Computed values

BaMgIn3Ga in P3m1 by HSE06 (remark: doubtful: it includes the strain energy of another functional's geometry) → formation energy referenced to the P6/mmm phases of BaMgGa4 and BaMgIn4 18.55 meV atom⁻¹